DFT results

crystal & space group & method & convex hull distance ΔE$_{hull}$ [meV atom⁻¹] & cohesive energy per atom [eV per atom] & ρ$_{calc}$ [g/cm3] & formation energy with SOC [eV per atom] \\
\hline
Br$_6$I$_2$Pu & C2/c & r2SCAN+rVV10 & 53 & 2.58 & 4.73 & -0.872 \\